Simulation summary

r²SCAN predicts that Rb2Zr6O6N3 in P63/mcm has a net magnetization of 0.00 μ_B/atom. r²SCAN gives ReIrAl₃ in P4/mmm, tetragonal (remark: the magnetic order is undecided) a net magnetization of 0.09 μ_B/atom. r²SCAN gives BaCuN in C2/c, monoclinic a surface energy of the most stable facet and termination of 0.48 J/m² and an electron work function for the energetically most favorable surface orientation and termination of 2.52 eV. a search for hops corrected in HSE06 (with a learned potential, which alone relaxed some or all structures) gives MgF₂ in P3̄1m, trigonal (ion: F, by: vacancy, directions: 1) a V_F hopping barrier E_mig for the easiest percolating pathway at the HSE06 level of 0.76 eV. HSE06 predicts that Ba₂Ge₃SiO₁₀ in P2₁, monoclinic has a formation energy from the elements of -2.35 eV atom⁻¹. r²SCAN predicts that Pb₃HgRu₄O₁₄ in C2, monoclinic has a mean atomic volume of 12.7 Å³/atom. r²SCAN+rVV10 gives RuTeS in P2₁3, cubic a mean atomic volume of 18.3 Å³/atom. r²SCAN predicts that Tm6Ni16Si7 in Fm-3m (remark: 4f moments left out) has a net magnetization of 0.00 μ_B/atom. r²SCAN gives Y3AlO6 in Cmc21 a formation energy from the elements of -3.74 eV atom⁻¹. r²SCAN gives BaAgZrSbO₆ in P4/nmm, tetragonal a calculated density of 6.80 g/cm³, an E_hull (compound itself excluded from the hull) of 44 meV atom⁻¹ and a cohesive energy of 5.39 eV atom⁻¹. r²SCAN predicts that the (101̄) face of TlCu₆Pd₂₅S₁₄ in Pm, monoclinic (remark: on the TlCuPd4 side of (10−1), with the saddle 0.62 eV below the gas) has a r2SCAN E_act for surface dissociation of H₂ (gas-phase initial state) of 0 eV. r²SCAN gives HfPd in Cmcm, orthorhombic a net magnetization of 0.00 μ_B/atom. r²SCAN gives the (02-21) surface of Ge3Ir2S3 in R-3 a work function Φ of 4.74 eV. r²SCAN gives Ti₁₂Co₁₄Al₃₃ in P4/mmm, tetragonal a net magnetization of 0.07 μ_B/atom. r²SCAN gives ZrCo₂GaAl₄ in I4/mmm, tetragonal a formation energy from the elements of -0.53 eV atom⁻¹. HSE06 predicts that sodalite-type Ca₄Al₆O₁₃ has a formation energy from the elements of -3.14 eV atom⁻¹.